Computed values

C10H18N4O6 (space group P-1)
functional: r2SCAN+rVV10
conduction-band effective mass: 9.60 m₀

CdSeO4·H2O (space group P21/c)
functional: DFT-r2SCAN
conduction-band effective mass: 0.44 m₀

MnMg2LaH8 (space group P-3m1)
functional: DFT-r2SCAN
conduction-band effective mass: 0.70 m₀

AgLuSe2 (space group P-3m1)
functional: DFT-r2SCAN
conduction-band effective mass: 0.62 m₀

Al3LiRb2H12 (space group R-3m)
functional: DFT-r2SCAN
conduction-band effective mass: 0.50 m₀

Eu2Sn2O7 (space group Fd-3m)
functional: DFT-r2SCAN
conduction-band effective mass: 6.00 m₀

RhDyLiSb (space group F-43m)
functional: DFT-r2SCAN
conduction-band effective mass: 0.38 m₀

CuKIF (space group P3m1)
functional: r2SCAN+rVV10
conduction-band effective mass: 0.27 m₀

AgPtTeO6 (space group C2/c)
functional: DFT-r2SCAN
conduction-band effective mass: 1.50 m₀

BeZn2O3 (space group Imm2)
functional: DFT-r2SCAN
conduction-band effective mass: 0.32 m₀

BiTl3O3 (space group P21/m)
functional: r2SCAN+rVV10
conduction-band effective mass: 0.26 m₀

Fe2Ca3O5Br2 (space group I4/mmm)
functional: r2SCAN+U+rVV10
conduction-band effective mass: 27.00 m₀

V2BrCl3 (space group C2/m)
functional: r2SCAN+U+rVV10
conduction-band effective mass: 3.10 m₀

KFeCr2O9 (space group P21/m)
functional: r2SCAN+U
conduction-band effective mass: 1.80 m₀

VTl2Cl4 (space group I4/mmm)
functional: r2SCAN+U+rVV10
conduction-band effective mass: 0.67 m₀

GdIG (Fe5Gd3O12)
functional: r2SCAN+U
conduction-band effective mass: 1.00 m₀

MnCu2Tl2Br6 (space group C2/m)
functional: r2SCAN+U+rVV10
conduction-band effective mass: 0.52 m₀

FeBiSrRaO6 (space group F-43m)
functional: r2SCAN+U
conduction-band effective mass: 0.25 m₀

CaCuGeO4·H2O (space group P21/c)
functional: DFT-r2SCAN
conduction-band effective mass: 20.00 m₀

C9H10ClFO2S (space group P-1)
functional: r2SCAN+rVV10
conduction-band effective mass: 3.70 m₀

CdMgCaCl6 (space group P-31c)
functional: r2SCAN+rVV10
conduction-band effective mass: 0.56 m₀

GdO2H (space group P21/m)
functional: DFT-r2SCAN
conduction-band effective mass: 0.65 m₀

Li4PtSiO6 (space group C2)
functional: DFT-r2SCAN
conduction-band effective mass: 5.60 m₀

C12H13BrO3 (space group P21)
functional: r2SCAN+rVV10
conduction-band effective mass: 7.00 m₀

Tl5Se2Cl (space group P4/ncc)
functional: r2SCAN+rVV10
conduction-band effective mass: 0.40 m₀

Al3YN4 (space group Cm)
functional: DFT-r2SCAN
conduction-band effective mass: 0.30 m₀

BiMnNa (space group P4/nmm)
functional: r2SCAN+rVV10
conduction-band effective mass: 1.10 m₀

Sn2Se3S (space group Pmn21)
functional: r2SCAN+rVV10
conduction-band effective mass: 0.36 m₀

La4Sr3O9 (space group Cc)
functional: DFT-r2SCAN
conduction-band effective mass: 2.60 m₀

ErNd2Na3Te6 (space group C2/m)
functional: r2SCAN+rVV10
conduction-band effective mass: 0.45 m₀

RbAsSe2 (space group C2/c)
functional: r2SCAN+rVV10
conduction-band effective mass: 1.20 m₀

Cr4InAgS8 thiospinel
functional: DFT-r2SCAN
conduction-band effective mass: 0.24 m₀